Simulation summary

[r2SCAN] CaFeIr in Imma: resistivity times mean free path along worst axis = 18.0 ×10⁻¹⁶ Ω m²
[r2SCAN] Y3Rh3Zn in Cmcm: resistivity times mean free path along worst axis = 24.9 ×10⁻¹⁶ Ω m²
[r²SCAN+rVV10] Rb2Sb4S7 in P-1: elastic constant (C44) = 12.1 GPa, elastic constant (C55) = 7.2 GPa, elastic constant (C66) = 7.3 GPa, elastic constant (C14) = 1.6 GPa, elastic constant (C15) = -1.8 GPa, elastic constant (C16) = 2.6 GPa
[r2SCAN] W2AlB2 in P4/mbm: interband ε2 (3 eV) = 24, interband ε2 (5 eV) = 11
[r2SCAN] Ti8Mo2Ir in C2/m: states at the Fermi level = 0.99 per eV per atom
[HSE06] RbTl2MoBr8 in P2/m: calculated band gap = 0.5 eV
[r²SCAN+U+rVV10] Rb2WBr4F2 in C2/m: nearest neighbours (W–F) = 1.94 Å, nearest neighbours (W–Br) = 2.57 Å, nearest neighbours (Rb–F) = 2.88 Å
[r²SCAN+rVV10] C7H5O2I in P21: formation energy = -0.2 eV/atom
[r2SCAN] Co2Ga in I4/mmm: electrons per atom (filled shells, Co 3d) = 7.8, band centre from the Fermi level (filled shells, Co 3d) = -2.76 eV, electrons per atom (filled shells, Ga 4s) = 1.2, band centre from the Fermi level (filled shells, Ga 4s) = -7.85 eV, electrons per atom (filled shells, Ga 4p) = 2.6, band centre from the Fermi level (filled shells, Ga 4p) = -4.53 eV
[r²SCAN+rVV10] TlCaSbI6 in P312: field gradient Vzz (Sb) = -0.171 ×10²¹ V/m², field gradient's asymmetry (Sb) = 0.00, quadrupole coupling size (Sb) = 2.25 MHz, highest NQR line (Sb) = 0.675 MHz, field gradient Vzz (I) = 37.2 ×10²¹ V/m², field gradient's asymmetry (I) = 0.54
[r²SCAN with spin–orbit coupling] Cs2Sn2O3 in Pnma: valence spin splitting = 0.00 meV, valence spin splitting coefficient α = 0.00 eV Å, conduction spin splitting = 0.00 meV, conduction spin splitting coefficient α = 0.00 eV Å
[r²SCAN+U] Sr2ScWO6 in P-1: gap slope with pressure = -7.6 meV/GPa, calculated gap slope with log volume = 1.23 eV, log moment slope with log volume = 0.29, hydrostatic bulk modulus = 163 GPa